one Li atom on free-standing monolayer 1H-WS2 with two neighbouring empty S columns
functional: r2SCAN+rVV10
remark: this method missed its lab check; the top is a crossing of two electronic states
energy at the top of the pass-through barrier, relative to the atom far from the sheet: 0.34 eV
saddle-point energy for Li permeation through the sheet, relative to bulk Li: 1.96 eV
energy relative to an adatom on the pristine sheet at the transition state for passing through: 1.79 eV

monoclinic HfO2, H-O pair (H_i–O_i), charge 0, spin 1/2, about C1 symmetry, nucleus: H with 1 O at 0.97 Å and 1 Hf at 2.52 Å, part of the defect, 2.28 Å from the atom with the most spin
functional: PBEsol on HSE06 geometries
remark: this charge is never the stable one
isotropic component of the ¹H hyperfine tensor: -16.4 MHz
electron–nuclear dipolar coupling A_dip of ¹H (A∥ = A_iso + 2A_dip): 13.8 MHz
site spin magnetisation (Voronoi-cell integration): 0.006 electrons

amorphous In-Ga-Zn-O (In:Ga:Zn = 1:3:6), Zn atom (bonded to 4 O; 3.34 Å from the defect) at an O vacancy (charge 0; the missing O was bonded to 2 In, 1 Ga and 1 Zn; nearest metals Zn at 1.8 Å, In at 1.8 Å, Ga at 2.3 Å, In at 2.6 Å and Zn at 3.3 Å)
functional: HSE06 on r2SCAN geometries
remark: such values missed their lab check; a learned potential made the glass; it may ionize in a larger cell
⁶⁷Zn quadrupole coupling constant (C_Q): 21.2 MHz

bare (110) face of molybdenum, MoCl5 adsorbed on a full inhibitor layer of isopropanol (bound by iPrOH → C3H7O* + ½ H2; 3.9 per nm²), less one molecule per cell,, A = 1.54 nm² per cell
functional: rev-vdW-DF2//r2SCAN+rVV10
remark: not checked against measurements; the inhibitors move aside, over an unknown barrier
adsorption energy of the intact molecule, negative when bound: -4.98 eV

TaF3(ads) on TaSi2(10-12) with Si termination
functional: rev-vdW-DF2
remark: some starts fell apart, so it may be short-lived
change in zero-point vibrational energy (ZPVE) upon adsorption: 0.03 eV
total net Bader charge summed over the adsorbate atoms: -0.07 e
change in work function due to adsorption of one adsorbate per 1.53 nm²: 0.36 eV
highest harmonic vibrational frequency of the adsorbate: 619 1/cm

titanium nitride TiN in Fm-3m, cubic, silver impurity atoms dissolved, Δμi ≤ 0 and vacancy E_f ≥ 0 as the only bounds on the rich limits, no limits from other compounds
functional: DFT-r2SCAN
remark: this method missed its lab check
equilibrium activation energy for diffusion by the Ti vacancy mechanism, relative to its most stable site (Ti-rich limit): 5.56 eV
Q (V_N mechanism, equilibrium, Ti-rich, from the most stable site): 3.82 eV
Q (V_Ti mechanism, equilibrium, N-rich, from the most stable site): 3.34 eV
equilibrium activation energy for diffusion by the N vacancy mechanism, relative to its most stable site (N-rich limit): 10.46 eV

alpha-quartz SiO2 in P3221, Ir on Si's site, charge 0, spin 3/2, about C1 symmetry, nucleus: O with 2 Si at 1.60 to 1.61 Å, 4.1 Å from the atom with the most spin
functional: DFT-HSE06
isotropic ¹⁷O HFCC: -1.04 MHz
anisotropic ¹⁷O hyperfine coupling constant b (A∥ = a + 2b): -0.73 MHz
¹⁷O quadrupole coupling constant: -5.23 MHz
η: 0.33
site spin magnetisation (Voronoi-cell integration): 0.011 electrons
local p-channel spin population (PAW-sphere projection): 0.009 electrons

β-Si3N4(0001) with 6.0 OH and 6.0 NH per nm², ordered monolayer of the silanetriol C2H8O3Si (O-H* + R-Si(OH)3 → O-Si(OH)2R* + H2O, R = ethyl), 4 molecules per nm², 2 per cell
functional: r2SCAN+rVV10 on rev-vdW-DF2 geometries
remark: not checked against measurements; the silanes aren't cross-linked
grafting energy per molecule from the vapour onto the ungrafted surface (favourable when negative): -0.71 eV

bare (0001) face of cobalt, reaction HfCl4 → HfCl3* + Cl* at a full inhibitor layer of butanethiol (bound by BuSH → C4H9S* + ½ H2; 6.1 per nm²), A = 1.47 nm² per cell
functional: optB88-vdW//r2SCAN+rVV10
remark: not checked against measurements; an inhibitor lifts off the surface, over an unknown barrier; from a constrained structure, not a true saddle; includes a rearrangement of the surface
apparent activation energy relative to the separated reactants: 1.97 eV
transition-state energy relative to the adsorbed state: 2.37 eV
change in transition-state energy on inhibition, inhibited minus uninhibited, most favourable site on each surface: 3.72 eV

amorphous In-Ga oxide (In:Ga = 3:1), O atom (bonded to 4 In at 2.10 to 2.31 Å) (the higher in coupling of 2 such), defect-free, quenched sample 4
functional: DFT-r2SCAN
remark: such values missed their lab check; a learned potential made the glass
¹⁷O quadrupolar coupling constant C_Q: -1.96 MHz
quadrupole asymmetry parameter η: 0.60

lanthanum nickel phosphide LaNiP in P63/mmc, hexagonal, after r2SCAN structural relaxation
functional: r2SCAN + spin-orbit coupling + Boltzmann transport with a constant mean free path
remark: the same calculation in r2SCAN missed its lab check; so anisotropic that a polycrystal's value can lie far from the mean
ordinary RH at 295 K (H ∥ a, low-field limit, negative if electron-like): 1.75 ×10⁻¹⁰ m³/C
normal Hall coefficient at 295 K in a weak magnetic field parallel to c (negative for n-type conduction): -0.277 ×10⁻¹⁰ m³/C
orientation-averaged normal Hall coefficient at 295 K (low field, negative for n-type conduction): 1.07 ×10⁻¹⁰ m³/C

freestanding ZrO2 membrane with (101) faces and 8 cation layers, derived from the polar oIII polymorph (Pca2_1), P ∥ c, 3 NH3(ads) per face, 37 Å² cell
functional: r2SCAN+rVV10
remark: not checked against measurements; it may have no barrier to the lower form; only metastable
average bond length of NH2 coordinated to 2 cations on the positively polarized surface: 2.33 Å
avg. Bader partial charge of NH2 (bound to 2 cations, positive polar surface): -0.66 e
mean metal–NH3 distance for NH3 bonded to 1 metal atom at the positive polar face: 2.45 Å
average Bader charge of NH3 coordinated to 1 cation on the positively polarized surface: 0.04 e
average bond length of 3-fold coordinated O at the positive polar surface: 2.13 Å
avg. Bader charge of O (CN = 3, +P surface): -1.32 e

InGaZnO4 (amorphous, low density, 5.53 g/cm³), O atom (bonded to 4 In; 2.92 Å from the defect) at an O vacancy holding two H (charge 0; as two H on metals; the missing O was bonded to 2 In and 1 Zn; nearest metals In at 2.0 Å, Zn at 2.1 Å, In at 2.1 Å, Zn at 3.6 Å and Zn at 3.6 Å)
functional: HSE06 on r2SCAN geometries
remark: such values missed their lab check; a learned potential made the glass
¹⁷O quadrupolar coupling constant C_Q: 1.97 MHz

gas-phase ion-pair formation e⁻ + Zr(OMe)4(NH3) → Zr(OMe)4⁻ + NH3⁺ + e⁻
functional: ωB97M-V//ωB97X-D3(BJ)
remark: not checked against measurements
0 K thermochemical threshold energy: 11.19 eV

Bi3 cluster on H-terminated Si(111) (one H per top Si atom), without surface reaction
functional: r2SCAN+rVV10
remark: this method missed its lab check
energy of the heaped or upright form less the flat-lying form: 0.03 eV

anatase TiO2, (001) film clamped to the lattice of LaNiO3, space group I41/amd
functional: DFT (LDA)
remark: not checked against measurements
energy cost of straining the stress-free cell: 1.2 meV per formula unit
average biaxial stress (+ tensile, − compressive): 1.3 GPa
biaxial misfit strain (+ tensile, − compressive): 0.44 %

Cl at the coincidence boundary between Cu (111) and hexagonal wurtzite AlN (000-1) terminated by N, solute replacing the most open Cu atom, one per 0.72 nm², 13:9 surface-cell coincidence, 13.9° rotation, strain on AlN -2.2% and -2.2%
functional: DFT-r2SCAN
remark: not checked against measurements; an idealized interface, with no sites tried inside the AlN
solute segregation energy, referenced to a substitutional site in bulk Cu (negative values favour segregation): -1.12 eV

isolated K⁰–Ti⁰ atom pair, lowest unrestricted SCF solution located
functional: scalar-relativistic r2SCAN
⟨S²⟩(R = 1.1 Å): 3.76
⟨S²⟩(R = 1.2 Å): 3.76
⟨S²⟩(R = 1.3 Å): 3.76
⟨S²⟩(R = 1.4 Å): 3.76
⟨S²⟩(R = 1.5 Å): 3.77
⟨S²⟩(R = 1.6 Å): 3.77

C diffusion away from the bulk at the Si-terminated PtSi(011) surface, axes b < a < c, 1.3 C atoms/nm², from its most stable site up to 2.37 Å deep to that on the surface
functional: r2SCAN+rVV10 on rescaled rev-vdW-DF2 geometries
remark: not checked against measurements; a host atom moved far off its site; the saddle leads to a state with a displaced host atom
overall energy barrier without zero-point correction: 0.56 eV

aqueous conversion of [Bi(NH3)6(H2O)2]³⁺ (dodecahedral, singlet) to [Bi(NH3)6(H2O)]³⁺ (capped trigonal prismatic, singlet), balanced with H2O(l)
functional: ωB97M-V/SMD//B3LYP-D4 with 12 explicit outer waters and a learned potential's vibrations
remark: not checked against measurements; unsure by about 10 kJ/mol
standard ΔG at 25 °C: 17.0 kJ/mol

aqueous cleavage of the In-N bond of In(OH)2(H2O)-NHIn(OH)2(H2O) (a cluster model of InN) by H2O2 (keeping its O-O bond), 3 additional explicit water molecules, 1 M etchant, pathway in which the metal first binds the incoming group
functional: PBE0-D3(BJ)/SMD//B3LYP-D4
remark: this method missed its lab check; the change with temperature is unreliable; the metal has fewer neighbors than in many solids, so may react far more easily than its film; the metal may hold too few waters; ωB97M-V's barriers on metals are below measured ones; forms with a further bridge, which can be much lower, were left out
lg(k/s⁻¹) per bond from Eyring theory at 80 °C and c(etchant) = 1 mol/L: 3.3

the gas-phase reaction SnMe3(NHiPr) → SnMe3(NH2) + propene
functional: transition-state theory on ωB97M-V//PBE0-D3(BJ)
remark: not checked against measurements
base-10 logarithm of the high-pressure limiting rate constant (in s⁻¹) at 200 °C: -16.4
base-10 logarithm of the high-pressure limiting rate constant (in s⁻¹) at 300 °C: -11.2
base-10 logarithm of the high-pressure limiting rate constant (in s⁻¹) at 400 °C: -7.6

dissociative electron capture by TaCl4(OSiH3) in the gas phase giving TaCl4 + SiH3O⁻
functional: ωB97M-V//ωB97X-D3(BJ)
remark: not checked against measurements
0 K thermochemical threshold energy: 1.46 eV

ruthenium thermal ALD on Ru(10-15), metal precursor Ru(C5H5)2, co-reactant O2, doses: 10 Pa for 2 s then 100 Pa for 10 s, with 5 s purges
functional: a mean-field microkinetic model on RPBE//rev-vdW-DF2 (worse than guessing on published processes)
remark: this model missed its lab check; every site acts as a step edge in the model; the precursor already loosens a ligand as it lands; the model has no sink for the precursor's carbon, so any that stays limits growth; saturation is unsure, as dense layers rebuild the surface; no growth of Ru, with solid RuO2 favoured; that may be false, as this functional puts deposition too far uphill
net growth per cycle of ruthenium at a deposition temperature of 100 °C: 0.00 atoms/nm²